Computed values

PBE0-D3(BJ) on r²SCAN+rVV10 geometries run on a-As2Se3, one triplet O2 molecule, at one cell's bottleneck, centred 1.95 Å from the nearest atom of the undisturbed glass, closest contact O to As 2.74 Å (remark: not checked against measurements; a learned potential made the glass; the search can miss sites where the gas takes an electron or reacts; the top is approximate, as no saddle converged) finished: E_TS − E_gas for permeation (TS: highest point of the easiest path through the glass, gas: free-gas reference state) = 0.79 eV, E_a for diffusion (highest transition state on the easiest route through the glass vs. the most stable site) = 0.88 eV
rev-vdW-DF2 run on aluminum acetylacetonate species Al(acac)(CH3)2 on Pt(111), acac: acetylacetonate (remark: a bond is so stretched that an adsorbate may be little more than its pieces; some starts fell apart, so it may be short-lived) finished: change in zero-point vibrational energy (ZPVE) upon adsorption = 0 eV, q_ads (Bader) = 0.78 e, ΔWF on adsorption, 1.69 nm² per adsorbate = -0.94 eV, top harmonic vibrational frequency of the adsorbed species = 3062 cm^-1
rev-vdW-DF2 run on PtCl2(CO)2 adsorbed on Si-terminated PtSi(011) (b < a < c) precovered with 2.5 H nm⁻², 1.58 nm² cell (remark: a pose with a barely broken bond is lower; an adsorbed state may be short-lived; it may split as it lands) finished: nearest-neighbour Pt_ads–Si_surf distance = 2.44 Å, shortest Pt-Pt bond length at the adsorbate/surface interface = 2.78 Å, nearest-neighbour C_ads–Si_surf distance = 1.92 Å, nearest-neighbour Cl_ads–Pt_surf distance = 2.60 Å, r_max(Pt–C), adsorbate-internal bonds = 2.08 Å, r_max(C–O), adsorbate-internal bonds = 1.19 Å
r²SCAN+rVV10//rev-vdW-DF2 run on surface reaction CH3OH_ads → CH2OH_ads + H_ads on Mo(110) with 10.7 × 10¹⁴ cm⁻² of preadsorbed O, 1.12 nm² cell (remark: the same calculation in rev-vdW-DF2 missed its lab check on clean surfaces' barriers; the layer has a lower arrangement that the search missed) finished: activation energy from the adsorbed reactant = 1.21 eV, E_TS(covered) − E_TS(clean), both relative to the gas phase = 0.26 eV
r²SCAN+rVV10 run on (101) surface of α-cristobalite SiO2 with 4.9 Q³ silanols/nm², band of the O-H stretch of weakly hydrogen-bonded OH bonded to Si (the lower in wavenumber of 2 such; one mode per cell) at the reacting site before the step O-H* + Ru(EtCp)(dmpd) → O-Ru(dmpd)* + EtCpH (dmpd = 2,4-dimethylpentadienyl), 1.6 nm² cell finished: d_avg of the bonds involved in the stretching mode = 0.968 Å, axial component of the bond's Cartesian interatomic force constant = 47.1 eV/Å², H···O hydrogen bond distance = 2.30 Å
HSE run on alpha-Al2O3 (R-3c, #167), W at the Al position (W_Al), net spin 3 μB at charge 0 and 2 μB at charge -1 (remark: a lower electronic state was found; a lower state was found; such values missed their lab check) finished: spectral width of the emission at T = 0 K (h⁺ capture, initial q = -1) = 0.70 eV
r²SCAN-D4/SMD//B3LYP-D4 run on the aqueous cleavage of the Si-N bond of SiH(OH)2-NHSiH3 (a cluster model of silicon nitride) by HF2⁻ with NH4⁺, 3 further explicit waters, etchant at 1 mol/L, its parts already together, associative path (remark: this method missed its lab check) finished: ΔG_RC relative to isolated reactants (T = 25 °C) = 3.7 kJ mol⁻¹, Gibbs energy of activation Δ‡G for TS1 measured from the isolated reactants (formation of the Si-F bond, 25 °C) = 38.9 kJ mol⁻¹, free energy of intermediate 1 (adduct) at 25 °C with respect to the separated reactants = 21.9 kJ mol⁻¹, TS2 free energy referenced to the free reactants (H-transfer step, T = 25 °C) = 32.4 kJ mol⁻¹, Gibbs free energy of the second intermediate (adduct) relative to the separated reactants at 25 °C = -5.4 kJ mol⁻¹, Gibbs free energy change from the isolated reactants to transition state 3 (silicon–nitrogen bond scission) at 25 °C = 1.2 kJ mol⁻¹
ωB97X-D3(BJ) run on gas-phase exchange Pt(CH3)2(cod) + AlI3 = Pt(CH3)(cod)I + Al(CH3)I2, cod: 1,5-cyclooctadiene finished: interatomic distance R(Pt-I) of the newly created bond in the first product = 2.58 Å, Mayer bond order of the new Pt-I bond in the first product = 0.80, Hirshfeld partial charge on the Pt atom of the first product = 0.35 e, length of the newly formed Al–C bond in the second product = 1.93 Å, MBO(Al–C) for the new bond in the second product = 1.14, Hirshfeld charge of the aluminum atom in the second product = 0.44 e
r²SCAN run on 2H-WSe2 (P63/mmc), Cl on Se's site next to a vacancy of Se, 2H polytype, at the measured lattice, charge +1, C3v symmetry, local vibrational mode: the only one (remark: may lie within the host's longitudinal optical band) finished: ³⁵Cl→³⁷Cl isotope shift of the harmonic frequency at the defect's Cl = -4.5 cm^-1
r²SCAN run on inverse spinel Zn2SnO4 (P4122, #91), Cu at the Sn position (Cu_Sn) (remark: this charge state isn't settled) finished: d_min(Cu–O), q = -2 = 1.97 Å, Cu dopant offset from the lattice site at q = -2 = 0.03 Å
transition-state theory on PBEsol with r²SCAN+rVV10's prefactor run on isolated Zn adatom on Au(111) (remark: the same calculation in r2SCAN+rVV10 missed its lab check on barriers) finished: k_hop per path along the easiest direction (T = 25 °C) = 3.3e+10 s⁻¹, k_hop per path along the easiest direction (T = 100 °C) = 7.6e+10 s⁻¹
HSE06 on r²SCAN geometries run on amorphous oxide of Ga and Zn in the atomic ratio 1:1, O atom (bonded to 2 Ga and 1 Zn; to 3 Ga and 1 Zn without the defect; 1.86 Å from the defect) at an O vacancy (charge +2; the missing O was bonded to 2 Ga and 1 Zn; nearest metals Ga at 1.6 Å, Ga at 2.0 Å, Zn at 2.0 Å, Zn at 3.0 Å and Zn at 3.4 Å) (remark: such values missed their lab check; a learned potential made the glass; includes a lasting rearrangement of the glass) finished: ¹⁷O quadrupolar coupling constant C_Q = 5.49 MHz